First-principles data

| Formula | Space group | Case | Method | Remark | Result |
|---|---|---|---|---|---|
| GaSiTe3 | P-31m | hole transport | r2SCAN + spin-orbit coupling | The undoped crystal's own electrons and holes change the coefficient by 10 μV/K or more up to 10¹⁸ per cm³ at 300 K, up to 10¹⁹ at 600 K and up to 10²⁰ at 900 K, and the second set's often at heavier doping and lower temperature too. Those values, of which some even have their sign reversed, hang on the gap, and on giving electrons and holes the same relaxation time. r2SCAN usually makes a gap too narrow. HSE06 gives these bands a gap of 0.42 eV | Seebeck coefficient at 600 K (doping 1e+18 per cm³) -37 μV/K; Seebeck coefficient at 600 K (doping 1e+19 per cm³) 91 μV/K; Seebeck coefficient at 600 K (doping 1e+20 per cm³) 195 μV/K; Seebeck coefficient at 600 K (doping 1e+21 per cm³) 112 μV/K |
| Hg3TeS2 | Cc | electron transport | r2SCAN + spin-orbit coupling | The undoped crystal's own electrons and holes change the coefficient by 10 μV/K or more up to 10¹⁸ per cm³ at 300 K, up to 10¹⁹ at 600 K and up to 10¹⁹ at 900 K, and the second set's often at heavier doping and lower temperature too. Those values hang on the gap, and on giving electrons and holes the same relaxation time. r2SCAN usually makes a gap too narrow | Seebeck coefficient at 600 K (doping 1e+18 per cm³) -63 μV/K; Seebeck coefficient at 600 K (doping 1e+19 per cm³) -82 μV/K |
| C20H26O16Zn2 | P-1 | hole transport | r2SCAN + spin-orbit coupling | The holes are so heavy that they may hop rather than move in bands, which the calculation assumes | Seebeck coefficient at 600 K (doping 1e+18 per cm³) 723 μV/K; Seebeck coefficient at 600 K (doping 1e+19 per cm³) 525 μV/K; Seebeck coefficient at 600 K (doping 1e+20 per cm³) 325 μV/K; Seebeck coefficient at 600 K (doping 1e+21 per cm³) 108 μV/K |
| Rb2AgAsS4 | P-1 | holes | HSE06 + spin-orbit coupling | - | Seebeck coefficient at 600 K (doping 1e+18 per cm³) 743 μV/K; Seebeck coefficient at 600 K (doping 1e+19 per cm³) 545 μV/K; Seebeck coefficient at 600 K (doping 1e+20 per cm³) 348 μV/K; Seebeck coefficient at 600 K (doping 1e+21 per cm³) 162 μV/K |
| Mg6GeO8 | Fm-3m | hole transport | HSE06 + spin-orbit coupling | - | Seebeck coefficient at 600 K (doping 1e+18 per cm³) 858 μV/K; Seebeck coefficient at 600 K (doping 1e+19 per cm³) 660 μV/K; Seebeck coefficient at 600 K (doping 1e+20 per cm³) 462 μV/K; Seebeck coefficient at 600 K (doping 1e+21 per cm³) 265 μV/K |
| Cu2ZnSnSe2S2 | Fmm2 | hole transport | r2SCAN + spin-orbit coupling | The undoped crystal's own electrons and holes change the coefficient by 10 μV/K or more up to 10¹⁸ per cm³ at 300 K, up to 10¹⁹ at 600 K and up to 10²⁰ at 900 K, and the second set's often at heavier doping and lower temperature too. Those values, of which some even have their sign reversed, hang on the gap, and on giving electrons and holes the same relaxation time. r2SCAN usually makes a gap too narrow. HSE06 gives these bands a gap of 0.82 eV | Seebeck coefficient at 600 K (doping 1e+18 per cm³) -68 μV/K; Seebeck coefficient at 600 K (doping 1e+19 per cm³) 175 μV/K; Seebeck coefficient at 600 K (doping 1e+20 per cm³) 257 μV/K; Seebeck coefficient at 600 K (doping 1e+21 per cm³) 124 μV/K |
| Al2GeSe | I-42d | electron transport | r2SCAN + spin-orbit coupling | - | Seebeck coefficient at 600 K (doping 1e+18 per cm³) -549 μV/K; Seebeck coefficient at 600 K (doping 1e+19 per cm³) -353 μV/K; Seebeck coefficient at 600 K (doping 1e+20 per cm³) -175 μV/K; Seebeck coefficient at 600 K (doping 1e+21 per cm³) -60 μV/K |
| NaSn(C2O4)F·H2O | P-1 | electron transport | r2SCAN + spin-orbit coupling | The electrons are so heavy that they may hop rather than move in bands, which the calculation assumes | Seebeck coefficient at 600 K (doping 1e+18 per cm³) -757 μV/K; Seebeck coefficient at 600 K (doping 1e+19 per cm³) -559 μV/K; Seebeck coefficient at 600 K (doping 1e+20 per cm³) -360 μV/K; Seebeck coefficient at 600 K (doping 1e+21 per cm³) -158 μV/K |